Calculated properties

With r2SCAN, we obtain for MnTe [P63/mmc] (at 3 GPa) (remark: doubtful: it includes the strain energy of another functional's geometry) a H − HZB of -11.73 meV/atom.